DFT results

Crystal; Symmetry; System; Theory; Remark; Energy of the effective phonon mode at charge -2, 1D configuration coordinate for the -2/-3 transition [meV]; Huang-Rhys parameter for charge state -3, from the relaxed geometry of charge state -2; Energy of the effective phonon mode at charge -3, 1D configuration coordinate for the -2/-3 transition [meV]
monoclinic HfO2; P21/c; vacancy of Hf, net spin 0 μB at charge -2 and 1 μB at charge -3, in a metastable form at charge -2; HSE; "one charge is never the lowest (negative U); one vibration describes it poorly; such values missed their lab check"; 42; 160; 27